We ran HSE06 on the (001) face of BaPdGa (P2₁3) (10.2 Å thick film) and found that its calculated band gap Eg is 0.00 eV.

We ran PBEsol on the (100) face of Hf₆FeNi (I4/mmm) (4.5 Å thick film) and found that its calculated band gap Eg is 0.00 eV.